Formula & Space group & Theory & Result \\
\hline
YCuP$_{2}$ & I-4m2, no. 119 & HSE06 hybrid DFT & electronic DOS in a window of about ±0.2 eV centered on the Fermi energy 0.167 states/eV per atom \\
Rb$_{2}$PdCuCl$_{6}$ & Fm-3m, no. 225 & WC & calculated bandgap energy 0.0 eV \\